First-principles data

PBEsol on HSE06 geometries predicts that interstitial H (charge +1; 9.0 Å into the In0.5Ga0.5As from the interface; nearest its centre are H at 0.0 Å, As at 1.5 Å and In at 2.1 Å) in a stack of As-terminated In0.5Ga0.5As(001) capped with Al2O3 (remark: atoms' shifts narrowly missed their lab check; one small model of the interface; the alloy is an ordered stand-in) has an initial-state As 3d binding-energy shift caused by the defect (one atom 4.2 Å from the defect's centre) of 0.18 eV, an initial-state In 3d binding-energy shift caused by the defect (one atom 4.4 Å from the defect's centre) of 0.20 eV, an initial-state As 3d binding-energy shift caused by the defect (one atom 4.4 Å from the defect's centre) of 0.18 eV and an initial-state In 3d binding-energy shift caused by the defect (one atom 4.7 Å from the defect's centre) of 0.21 eV.